Within transition-state theory on r2SCAN+rVV10, bis(cyclopentadienyl)nickel adsorbed on non-crystalline Si₃N₄ with 4.3 surface NH₂ and 4.3 surface NH per square nanometer (A = 1.16 nm², P = 10 Pa) (remark: not checked against measurements; one patch of a glass that a learned potential made; the slab has a lower form) is found to have a log10 θ_eq of the intact molecule at 250 °C, neglecting reactions of -6.3.
HfCl4 adsorbed on a full inhibitor layer of benzoic acid (bound by PhCOOH → C7H5O2* + ½ H2; 2.0 per nm²), less one molecule per cell, on bare W(110) surface (A = 1.48 nm², P = 10 Pa) was studied in transition-state theory on r2SCAN+rVV10 (remark: not checked against measurements; with estimated vibrations), where its log10 θ_eq of the intact molecule at 250 °C, neglecting reactions equals 0.0.
Within transition-state theory on HSE06-D3(BJ)//r2SCAN+rVV10, Co(CO)3(NO) adsorbed on a full inhibitor layer of (dimethylamino)trimethylsilane (bound by SiMe3(NMe2) + H* → SiC3H9* + C2H7N; 0.7 per nm²) on methylated amorphous SiO₂ as a model for SiOCH, with 2.8 Si–CH₃ nm⁻² and 1.4 OH nm⁻² (A = 1.45 nm², P = 10 Pa) (remark: not checked against measurements; its electronic state is in doubt; one patch of a glass that a learned potential made; the slab may have a lower form; with estimated vibrations) is found to have a log10 θ_eq of the intact molecule at 250 °C, neglecting reactions of -8.1.
Bis(ethylcyclopentadienyl)ruthenium adsorbed on a full inhibitor layer of 1,3-diisopropylimidazol-2-ylidene (bound by IiPr → IiPr*; 1.3 per nm²), less one molecule per cell, on bare Cu(111) surface (A = 1.48 nm², P = 10 Pa) was studied in transition-state theory on r2SCAN+rVV10 (remark: not checked against measurements; with estimated vibrations), where its log10 θ_eq of the intact molecule at 250 °C, neglecting reactions equals -3.5.
Within transition-state theory on HSE06-D3(BJ)//r2SCAN+rVV10, H2 adsorbed on amorphous HfO₂ substrate (OH density 6.7/nm²) after the tetrakis(dimethylamino)molybdenum precursor chemisorbs on O-H* and loses one ligand as dimethylamine to leave O-Mo(NMe2)3* (A = 1.19 nm², P = 10 Pa) (remark: not checked against measurements; one patch of a glass that a learned potential made; the precursor's own reaction is doubtful) is found to have a log10 θ_eq of the intact molecule at 250 °C, neglecting reactions of -8.0.
HfCl4 adsorbed on a full inhibitor layer of trimethoxy(propyl)silane (bound by Si(nPr)(OMe)3 + H* → SiC5H13O2* + CH4O; 2.0 per nm²) on amorphous TiO2 with 4.1 OH per nm² (1.46 nm² cell, gas at 10 Pa) was studied in transition-state theory on HSE06-D3(BJ)//r2SCAN+rVV10 (remark: not checked against measurements; it binds more strongly between the inhibitors; one patch of a glass that a learned potential made; with estimated vibrations), where its log10 θ_eq of the intact molecule at 250 °C, neglecting reactions equals -0.1.
Within transition-state theory on rev-vdW-DF2//r2SCAN+rVV10, tricarbonyl(1,3-cyclohexadiene)ruthenium adsorbed on a full inhibitor layer of 3-hexyne (bound by hexyne → C6H9* + ½ H2; 2.8 per nm²), less one molecule per cell, on clean TiN(100) (A = 1.78 nm², P = 10 Pa) (remark: not checked against measurements; with estimated vibrations) is found to have a log10 θ_eq of the intact molecule at 250 °C, neglecting reactions of -8.5.
Within transition-state theory on r2SCAN+rVV10, HfCl4 adsorbed on a full inhibitor layer of 3-hexyne (bound by hexyne + H* → C6H11*; 2.7 per nm²) on amorphous WO₃ slab with a surface OH density of 4.1 per nm², modeling the native oxide on tungsten (A = 1.46 nm², P = 10 Pa) (remark: not checked against measurements; one patch of a glass that a learned potential made; with estimated vibrations) is found to have a log10 θ_eq of the intact molecule at 250 °C, neglecting reactions of -7.7.
MoCl5 adsorbed on a full inhibitor layer of butanal (bound by butanal → C4H7O* + ½ H2; 5.4 per nm²), less one molecule per cell, on bare Pt(111) surface (A = 1.67 nm², P = 10 Pa) was studied in transition-state theory on optB88-vdW//r2SCAN+rVV10 (remark: not checked against measurements; it binds more strongly between the inhibitors; rates may be too high at low temperature; the adsorbed precursor is ionized, so this holds only at about one per cell; the reference layer relaxed to a lower form; with estimated vibrations), where its log10 θ_eq of the intact molecule at 400 °C, neglecting reactions equals -6.6.
H2 adsorbed on a full inhibitor layer of HCOOH (bound by HCOOH → CHO2* + ½ H2; 7.2 per nm²) on bare Mo(110) (1.54 nm² cell, gas at 10 Pa) was studied in transition-state theory on rev-vdW-DF2//r2SCAN+rVV10 (remark: r2SCAN+rVV10 missed its lab check on layers' densities and losses), where its log10 θ_eq of the intact molecule at 250 °C, neglecting reactions equals -7.8.
RuO4 adsorbed on a full inhibitor layer of butanoic acid (bound by nPrCOOH → C4H7O2* + ½ H2; 6.3 per nm²) on bare Ru(0001) surface (A = 1.57 nm², P = 10 Pa) was studied in transition-state theory on rev-vdW-DF2//r2SCAN+rVV10 (remark: not checked against measurements; it binds more strongly between the inhibitors; the adsorbed precursor is ionized, so this holds only at about one per cell; with estimated vibrations), where its log10 θ_eq of the intact molecule at 250 °C, neglecting reactions equals -5.3.
Within transition-state theory on rev-vdW-DF2//r2SCAN+rVV10, H2 adsorbed on a full inhibitor layer of (dimethylamino)dimethyl(octyl)silane (bound by SiMe2(nOct)(NMe2) + H* → SiC10H23* + C2H7N; 2.7 per nm²) on a-Al₂O₃ (7.2 OH/nm²) (A = 1.11 nm², P = 10 Pa) (remark: r2SCAN+rVV10 missed its lab check on layers' densities and losses; includes a surface proton's move; one patch of a glass that a learned potential made; the slab has a lower form) is found to have a log10 θ_eq of the intact molecule at 250 °C, neglecting reactions of -8.7.
Within transition-state theory on optB88-vdW//r2SCAN+rVV10, (cyclopentadienyl)tris(dimethylamido)hafnium adsorbed on H/4H-SiC(0001) (one H on every first-layer Si) (A = 0.98 nm², P = 10 Pa) (remark: not checked against measurements; on the hexagonally stacked one of this polytype's two terraces) is found to have a log10 θ_eq of the intact molecule at 250 °C, neglecting reactions of -7.6.
Within transition-state theory on optB88-vdW//r2SCAN+rVV10, RuO4 adsorbed on Ge(100)-(2×1), with one H on each dimer atom (1.28 nm² cell, gas at 10 Pa) (remark: not checked against measurements; an electron probably moves on adsorption) is found to have a log10 θ_eq of the intact molecule at 250 °C, neglecting reactions of -5.7.
H2O adsorbed on a full inhibitor layer of acetic acid (bound by AcOH + OH* → C2H3O2* + H2O; 3.8 per nm²) on disordered RuO2 layer on Ru(0001), with 3.8 OH per nm² (a model of ruthenium's native oxide) (1.57 nm² cell, gas at 10 Pa) was studied in transition-state theory on optB88-vdW//r2SCAN+rVV10 (remark: r2SCAN+rVV10 missed its lab check on layers' densities and losses; its electronic state is in doubt; one patch of a glass that a learned potential made), where its log10 θ_eq of the intact molecule at 250 °C, neglecting reactions equals -2.2.
Within transition-state theory on optB88-vdW//r2SCAN+rVV10, MoCl5 adsorbed on a full inhibitor layer of (dimethylamino)trimethylsilane (bound by SiMe3(NMe2) + H* → SiC3H9* + C2H7N; 2.8 per nm²) on wurtzite-phase ZnO(0001) hydroxylated to a coverage of 5.6 bridge-bonded OH per nm² (A = 1.44 nm², P = 10 Pa) (remark: not checked against measurements; the polar slab has an unscreened field; with estimated vibrations) is found to have a log10 θ_eq of the intact molecule at 400 °C, neglecting reactions of -9.0.